Computed values

Q: What does r2SCAN+rVV10 give for HCOOH on hydroxylated bixbyite In2O3(111) with 3.4 bridging OH per nm² (molecular adsorption, coverage 0.56 nm⁻²) (remark: at best metastable, as a reacted form is lower in r2SCAN+rVV10)?
A: The surface deformation energy is 1.40 eV, the E_def(adsorbate) is 1.97 eV, the interaction energy of the strained adsorbate and surface in the distortion/interaction analysis is -4.61 eV, the change in nonlocal dispersion energy on adsorption is -0.29 eV, the change in zero-point energy upon adsorption is 0.09 eV and the ω_max of the adsorbate (harmonic) is 3134 cm⁻¹.